Simulation summary

CAM-B3LYP predicts that tetragonal Hg2CdSnSe4 [I-42m] (remark: doubtful: it includes the strain energy of another functional's geometry) has an energy of mixing from SnHg3Se4 and SnCd3Se4 in the I-42m structure of 1.805 meV/atom.